Calculated properties

r2SCAN meta-GGA run on CdHg2S3 (Cc) finished: m_h* (harmonic average over directions) = 0.121 m0
MACE-MPA-0 (machine-learned potential) run on rhombohedral SrSnF₆ (R3̄, no. 148), point defect In_Sn, 1/4 substitution finished: substitution energy E_sub = 2.60 eV